First-principles data

PBE+D3(BJ) predicts that NaLiAl2Se4 (110) (space group C2221, no. 20) (film thickness 13.2 Å) (remark: doubtful: it includes the strain energy of another functional's geometry) has a γ_surf of 0.42 J/m².
DFT-r2SCAN predicts that C2Si (11-20) (space group P3m1, no. 156) (film thickness 7.3 Å) has a γ_surf of 2.44 J/m².